tetragonal RuNiAgAl2 (space group I4mm, no. 107), Cd at the Ag position (Cd(Ag)), 1 in every 5 substituted
functional: DFT (PBEsol)
substitution energy: -0.02 eV